First-principles data

compound & system & functional & remark & E$_{ad}$ (negative = bound) [eV] \\
\hline
RuCl2(CO)3 adsorbed on Ru(0001) precovered with 13.2 Al per nm² & 1.59 nm² cell & optB88-vdW//rev-vdW-DF2 & the same calculation in rev-vdW-DF2 missed its lab check on clean surfaces; an adsorbed state may be short-lived; it may split as it lands; the search may have missed a lower arrangement of the layer & -3.90 \\